DFT results

compound & case & functional & remark & Maxwellian-averaged ionization rate coefficient at an electron temperature of 2 eV [m³/s] & Maxwellian-averaged ionization rate coefficient at an electron temperature of 3 eV [m³/s] & Maxwellian-averaged ionization rate coefficient at an electron temperature of 5 eV [m³/s] & Maxwellian-averaged ionization rate coefficient at an electron temperature of 10 eV [m³/s] \\
\hline
gaseous W(O)Me2 & name: dimethyloxotungsten & binary-encounter-Bethe (BEB) theory on Hartree-Fock orbitals with an ωB97M-V threshold & not checked against measurements; Hartree-Fock's electronic state may differ from DFT's; a ground state's spin is unsure & 4.1e-16 & 2.9e-15 & 1.7e-14 & 8.6e-14 \\
gaseous N2H4 & name: hydrazine & binary-encounter-Bethe (BEB) theory on Hartree-Fock orbitals with an ωB97M-V threshold & not checked against measurements & 1.3e-16 & 1e-15 & 6.6e-15 & 3.5e-14 \\
gaseous MoI3 & name: molybdenum triiodide & binary-encounter-Bethe (BEB) theory on Hartree-Fock orbitals with an ωB97M-V threshold & not checked against measurements; its ionization threshold is unsure; Hartree-Fock's electronic state may differ from DFT's & 1.1e-15 & 7.8e-15 & 4.2e-14 & 1.8e-13 \\
gaseous GeF4(PMe3) & name: tetrafluoro(trimethylphosphine)germanium & binary-encounter-Bethe (BEB) theory on Hartree-Fock orbitals with an ωB97M-V threshold & not checked against measurements & 1.2e-16 & 1.3e-15 & 1.2e-14 & 8.1e-14 \\
gaseous MoOBr3 & name: tribromooxomolybdenum & binary-encounter-Bethe (BEB) theory on Hartree-Fock orbitals with an ωB97M-V threshold & not checked against measurements; its ionization threshold is unsure; Hartree-Fock's electronic state may differ from DFT's & 3.5e-16 & 3.1e-15 & 2.2e-14 & 1.1e-13 \\
gaseous ZrF(OH) & name: fluoro(hydroxo)zirconium & binary-encounter-Bethe (BEB) theory on Hartree-Fock orbitals with an ωB97M-V threshold & not checked against measurements; its ionization threshold is unsure; Hartree-Fock's electronic state may differ from DFT's; a ground state's spin is unsure & 9.6e-16 & 4.2e-15 & 1.7e-14 & 6.3e-14 \\
gaseous AlMe2(O2CH) & name: (formato)dimethylaluminium & binary-encounter-Bethe (BEB) theory on Hartree-Fock orbitals with an ωB97M-V threshold & not checked against measurements & 2e-16 & 1.9e-15 & 1.4e-14 & 7.9e-14 \\
gaseous WO2H & name: hydridodioxotungsten & binary-encounter-Bethe (BEB) theory on Hartree-Fock orbitals with an ωB97M-V threshold & not checked against measurements; Hartree-Fock's electronic state may differ from DFT's & 1e-16 & 9.6e-16 & 7.2e-15 & 4.2e-14 \\
gaseous VO(OMe)2 & name: dimethoxooxovanadium & binary-encounter-Bethe (BEB) theory on Hartree-Fock orbitals with an ωB97M-V threshold & not checked against measurements; its ionization threshold is unsure; Hartree-Fock's electronic state may differ from DFT's & 2.7e-16 & 2e-15 & 1.4e-14 & 7.7e-14 \\
gaseous LiBr & name: lithium bromide & binary-encounter-Bethe (BEB) theory on Hartree-Fock orbitals with an ωB97M-V threshold & not checked against measurements & 6.7e-16 & 4.2e-15 & 2e-14 & 7.7e-14 \\
gaseous HfOCl & name: chlorooxohafnium & binary-encounter-Bethe (BEB) theory on Hartree-Fock orbitals with an ωB97M-V threshold & not checked against measurements; Hartree-Fock's electronic state may differ from DFT's & 4.9e-16 & 2.9e-15 & 1.5e-14 & 7e-14 \\
gaseous Mo(NtBu)2(OH) & name: bis(tert-butylimido)(hydroxo)molybdenum & binary-encounter-Bethe (BEB) theory on Hartree-Fock orbitals with an ωB97M-V threshold & not checked against measurements; Hartree-Fock's electronic state may differ from DFT's & 6.6e-16 & 5.1e-15 & 3.5e-14 & 1.9e-13 \\
gaseous CF2ClBr & name: bromochlorodifluoromethane & binary-encounter-Bethe (BEB) theory on Hartree-Fock orbitals with an ωB97M-V threshold & not checked against measurements & 1.2e-16 & 1.2e-15 & 9.6e-15 & 5.7e-14 \\
gaseous MoOCl(NH2) & name: amidochlorooxomolybdenum & binary-encounter-Bethe (BEB) theory on Hartree-Fock orbitals with an ωB97M-V threshold & not checked against measurements; Hartree-Fock's electronic state may differ from DFT's; a ground state's spin is unsure & 2.4e-16 & 1.9e-15 & 1.3e-14 & 7.2e-14 \\
gaseous SnMe2(OMe) & name: methoxodimethyltin & binary-encounter-Bethe (BEB) theory on Hartree-Fock orbitals with an ωB97M-V threshold & not checked against measurements & 5.9e-16 & 3.6e-15 & 2.1e-14 & 1e-13 \\
gaseous Zn(OSiMe3)2 & name: bis(trimethylsiloxo)zinc & binary-encounter-Bethe (BEB) theory on Hartree-Fock orbitals with an ωB97M-V threshold & not checked against measurements & 3.8e-16 & 3.8e-15 & 2.9e-14 & 1.7e-13 \\
gaseous W(NtBu) & name: (tert-butylimido)tungsten & binary-encounter-Bethe (BEB) theory on Hartree-Fock orbitals with an ωB97M-V threshold & not checked against measurements; Hartree-Fock's electronic state may differ from DFT's & 1.4e-15 & 6.9e-15 & 3.2e-14 & 1.4e-13 \\
gaseous HfCl3(OH) & name: trichloro(hydroxo)hafnium & binary-encounter-Bethe (BEB) theory on Hartree-Fock orbitals with an ωB97M-V threshold & not checked against measurements; Hartree-Fock's electronic state may differ from DFT's & 1.6e-16 & 1.9e-15 & 1.5e-14 & 9.1e-14 \\
gaseous InMeBr2 & name: dibromo(methyl)indium & binary-encounter-Bethe (BEB) theory on Hartree-Fock orbitals with an ωB97M-V threshold & not checked against measurements & 4e-16 & 3.4e-15 & 2.2e-14 & 1.1e-13 \\
gaseous AsH2(NH2) & name: aminoarsine & binary-encounter-Bethe (BEB) theory on Hartree-Fock orbitals with an ωB97M-V threshold & not checked against measurements & 2.5e-16 & 1.9e-15 & 1.1e-14 & 5.5e-14 \\
gaseous WO2Br2 & name: dibromodioxotungsten & binary-encounter-Bethe (BEB) theory on Hartree-Fock orbitals with an ωB97M-V threshold & not checked against measurements; Hartree-Fock's electronic state may differ from DFT's & 1.5e-16 & 1.7e-15 & 1.4e-14 & 8e-14 \\
gaseous InHMe2 & name: hydridodimethylindium & binary-encounter-Bethe (BEB) theory on Hartree-Fock orbitals with an ωB97M-V threshold & not checked against measurements & 3.3e-16 & 2.5e-15 & 1.5e-14 & 7.6e-14 \\
gaseous HfF2Cl2 & name: dichlorodifluorohafnium & binary-encounter-Bethe (BEB) theory on Hartree-Fock orbitals with an ωB97M-V threshold & not checked against measurements; Hartree-Fock's electronic state may differ from DFT's & 8.4e-17 & 1.1e-15 & 9.4e-15 & 6e-14 \\
gaseous Rh(OMe)2 & name: dimethoxorhodium & binary-encounter-Bethe (BEB) theory on Hartree-Fock orbitals with an ωB97M-V threshold & not checked against measurements; Hartree-Fock's electronic state may differ from DFT's & 2.2e-16 & 1.9e-15 & 1.3e-14 & 7.7e-14 \\